DFT results

GeSb$_2$Te$_4$ (space group R3m), tellurium self-interstitial ($\mathrm{Te_{i}}$), growth conditions most conducive to defect formation / r²SCAN+rVV10 with HSE06 band edges / formation energy in the +2 charge state with the Fermi level at the valence band maximum: 2.66 eV / formation energy in the +1 charge state with the Fermi level at the valence band maximum: 2.60 eV / formation energy in the 0 charge state with the Fermi level at the valence band maximum: 2.55 eV / formation energy in the -2 charge state with the Fermi level at the valence band maximum: 4.20 eV
rock-salt PbTe, lithium atom occupying a lead lattice site ($\mathrm{Li_{Pb}}$), growth conditions most conducive to defect formation / r²SCAN+rVV10 with HSE06 band edges / formation energy in the +1 charge state with the Fermi level at the valence band maximum: 1.06 eV / formation energy in the 0 charge state with the Fermi level at the valence band maximum: 0.49 eV / formation energy in the -1 charge state with the Fermi level at the valence band maximum: 0.49 eV